{"compound": "RuAl (ruthenium aluminide)", "space_group": "Pm-3m, No. 221", "system": "vacancy-mediated Rh diffusion, replacing aluminum, with an aluminum-site vacancy as its partner", "method": "r2SCAN", "remark": "in the lowest pair an atom of Ru has filled the Al vacancy and left its own site empty", "Bader charge of Rh in the lowest-energy configuration [e]": -0.32, "magnetic moment of Rh in the lowest-energy state [μB]": 0.12, "ΔV_rel (ground state) [Å^3]": -1.3, "closest Rh-Ru contact in the lowest-energy structure [Å]": 2.55, "closest Rh-Al contact in the lowest-energy structure [Å]": 2.84}
{"compound": "amorphous Si2N2O with one added Rh atom", "system": "q = +2, average of the lowest-energy sites of the cells", "method": "r2SCAN", "remark": "a learned potential made the glass; the guest binds to a flaw of the glass in some cells", "Bader charge on the Rh atom [e]": 0.86, "net spin magnetization [μB]": 1}
{"compound": "WSi2 (tungsten disilicide)", "space_group": "I4/mmm, No. 139", "system": "diffusion of interstitial Rh", "method": "r2SCAN", "Bader charge of Rh in the lowest-energy configuration [e]": -2.79, "magnetic moment of Rh in the lowest-energy state [μB]": 0, "ΔV_rel (ground state) [Å^3]": 25.2, "closest Rh-Si contact in the lowest-energy structure [Å]": 2.14, "closest Rh-W contact in the lowest-energy structure [Å]": 2.66}
{"compound": "WC (tungsten carbide)", "space_group": "P-6m2, No. 187", "system": "Rh_W defect", "method": "r2SCAN", "Bader charge on Rh [e]": 0.30, "local magnetic moment on Rh [μB]": 0, "trace of the relaxation volume tensor [Å^3]": -0.8, "minimum Rh-C distance [Å]": 2.23, "minimum Rh-W distance [Å]": 2.83}
{"compound": "W", "space_group": "Im-3m", "system": "Rh on W's site", "method": "r2SCAN", "Bader charge on Rh [e]": -0.85, "local magnetic moment on Rh [μB]": 0, "trace of the relaxation volume tensor [Å^3]": -1.4, "minimum Rh-W distance [Å]": 2.77}
{"compound": "NiSi (nickel monosilicide)", "space_group": "Pnma, No. 62", "system": "diffusion of interstitial Rh, cell setting with b < a < c", "method": "r2SCAN", "Bader charge of Rh in the lowest-energy configuration [e]": -1.17, "magnetic moment of Rh in the lowest-energy state [μB]": 0, "ΔV_rel (ground state) [Å^3]": 17.8, "closest Rh-Si contact in the lowest-energy structure [Å]": 2.31, "closest Rh-Ni contact in the lowest-energy structure [Å]": 2.60}
{"compound": "amorphous As2Se3 with one added Rh atom", "system": "charge state 0, averaged over cells", "method": "r2SCAN", "remark": "a learned potential made the glass", "Bader charge of Rh at the transition state of migration [e]": 0.14, "M_tot (migration transition state) [μB]": 1, "minimum Rh–neighbour separation at the saddle point of the migration path [Å]": 2.38, "distortion energy of the amorphous matrix at the saddle point for migration [eV]": 1.83}
{"compound": "interstitial Rh atom in normal-density a-SiO2 generated by bond switching", "system": "charge state +1, averaged over cells", "method": "r2SCAN", "remark": "the glass is a bond-switching model", "Bader charge of Rh at the transition state of migration [e]": 0.78, "M_tot (migration transition state) [μB]": 2, "minimum Rh–neighbour separation at the saddle point of the migration path [Å]": 2.27, "distortion energy of the amorphous matrix at the saddle point for migration [eV]": 0.39}